the reaction CHNC(CH3)NC* → CH3C(N)NC* + CH* on Al/Co-terminated CoAl(110) | RPBE//rev-vdW-DF2 (remark: not checked against measurements; the program warned about an electronic state) | surface reaction energy ΔE, each adsorbate in its own cell: -0.55 eV
alpha-Al2O3 [R-3c], C on O's site, charge +2 | r²SCAN | net atomic charge from Bader analysis for one O atom 1.9 Å from the center of the defect: -1.40 e | net atomic charge from Bader analysis for one Al atom 1.9 Å from the center of the defect: 2.48 e | ⟨q_Bader⟩ over 2 Al atoms at 2.0 Å from the defect centre: 2.49 e | net atomic charge from Bader analysis for one O atom 2.0 Å from the center of the defect: -1.40 e | ⟨q_Bader⟩ over 2 O atoms at 2.6 Å from the defect centre: -1.67 e | net atomic charge from Bader analysis for one Al atom 2.6 Å from the center of the defect: 2.49 e
InGaZnO4 in a low-density amorphous state at 5.24 g/cm³, O atom (bonded to 1 Ga and 2 Zn; 3.83 Å from the defect) at an O vacancy holding one H (charge +1; as H on metal; the missing O was bonded to 2 In, 1 Ga and 1 Zn; nearest metals Ga at 1.8 Å, Zn at 2.0 Å, In at 2.5 Å, In at 3.1 Å and In at 3.7 Å) | r²SCAN (remark: such values missed their lab check; a learned potential made the glass) | C_Q(¹⁷O): 4.85 MHz | EFG tensor asymmetry: 0.35
monoclinic HfO2 [P21/c], Ni on Hf's site, charge +2, spin 1, about C1 symmetry, nucleus: O with 3 Hf at 2.06 to 2.12 Å, 4.67 Å from the atom with the most spin | r2SCAN on HSE06 geometries (remark: a lower, rearranged state exists; in a test radical the isotropic part was over 25% off the all-electron value) | ¹⁷O Fermi contact term: -8.99 MHz | anisotropic part b of the ¹⁷O hyperfine interaction (A∥ = a_iso + 2b): -9.00 MHz
amorphous Si3N4 with surface densities of 4.3 NH2 and 4.3 NH per nm², reaction [C2H3O2]* + Ru(PhEt)(Et-chd) → [C2H3O2]Ru(PhEt)* + Et-chd (Ru(PhEt)(Et-chd) = (1-ethyl-1,4-cyclohexadiene)(ethylbenzene)ruthenium) at a full inhibitor layer of acetic acid (bound by AcOH + NH2* → C2H3O2* + NH3; 4.3 per nm²), simulation cell cross-section 1.16 nm² | HSE06-D3(BJ)//r2SCAN+rVV10 (remark: not checked against measurements; its edge-sharing tetrahedra may be unusually reactive; one patch of a glass that a learned potential made; the slab has a lower form) | ΔE_rxn (separated reactants → separated products): 1.97 eV
bare NiAl(110) surface, surface Al atom (bonded to 6 Ni and 4 Al, and to F of the adsorbate; 0.1 Å above the adsorbate-free surface's top heavy atom; Al-Ni 2.46 to 2.65 Å, Al-Al 2.75 to 2.99 Å, Al-adsorbate F 1.87 Å; one of 2 alike) beside reacted SF6 (split into F3S (on Ni) and 3 × F (on Al)), coverage = 1.08/nm2 | PBEsol ΔSCF on r2SCAN+rVV10 geometries (remark: its lab check passed, but had no case like this; its calibration, in a metal, may not carry over; other products may be lower) | binding energy Eb of the aluminum 2p3/2 level with respect to the Fermi energy after calibration to one experimental line: 72.91 eV
gaseous SnF4(AsH3), name: (arsine)tetrafluorotin | ωB97M-V without VV10//ωB97X-D3(BJ) | permanent electric dipole moment: 6.16 D
a-In–Ga–Zn–O with cation ratio In:Ga:Zn = 4:1:1, In atom (bonded to 6 O at 2.09 to 2.48 Å), non-defective cell, melt-quench realization 3 | LAK on r2SCAN geometries (remark: such values missed their lab check, which had only other elements; a learned potential made the glass) | ¹¹⁵In quadrupolar coupling constant C_Q: 278 MHz